When CdAl4As4S (R3m) is calculated with r2SCAN, the net spin moment is 0.00 μB/atom.
When Ho₅AsTe₅ (C2/m) is calculated with r²SCAN+rVV10, the volume is 29.5 Å^3/atom.